Computed values

## In2AlP2As (P3m1)
PET-OMat-S (machine-learned potential) results
volume per atom: 25.4 Å³ per atom